| Compound | Symmetry | System | Method | Remark | ΔE_sub [eV] |
|---|---|---|---|---|---|
| In3GaAs2Sb2 | Pmm2 | aluminum atom occupying an indium lattice site (site 2 of 2), 1/12 substitution | DFT-LDA | doubtful: it includes the strain energy of another functional's geometry | -0.33 |
| hexagonal Ga2S3 | P61 | arsenic atom occupying a gallium lattice site (site 1 of 2), 1/12 substitution | r2SCAN+SOC | doubtful: it includes the strain energy of another functional's geometry | 2.54 |
| tetragonal Fe2B | - | arsenic atom occupying an iron lattice site, 1/16 substitution | HSE | doubtful: the cell isn't fully relaxed | 2.25 |
| Zr3InN | Cmcm | oxygen atom occupying a nitrogen lattice site, 1/6 substitution | HSE | - | -1.35 |